MgScCuZn (space group F-43m); RPA@r2SCAN; formation energy: -0.24 eV per atom
BaSc2Mg (space group Fm-3m); vdW-DF3-opt2 (remark: without LO-TO splitting); highest zone-center phonon frequency: 175 cm⁻¹
TiSi (space group P4/mmm), using the TiAl cell parameters; HSE12+SOC (remark: doubtful); mean Fermi velocity: 4.989 10⁵ m/s
AgBiSTe (space group R3m), using the NaBiSTe cell parameters; DSH; calculated band gap: 1.08 eV
6H-SiC (space group P6$_{3}$mc), biaxially strained by +0.8% in the (0001) plane; r²SCAN; strain normal to the (0001) plane: -0.136 %
Sn2Ge5C (space group Cmm2); GFN1-xTB (tight binding); volume: 22.2 Å³ per atom
Rb$_{2}$ThCl$_{4}$IBr (space group Cm); DD-PBE0; calculated band gap: 7.13 eV
TiPdNiGa (space group F-43m); r2SCAN+SOC; density of states within about 0.2 eV of the Fermi level: 0.785 states/eV per atom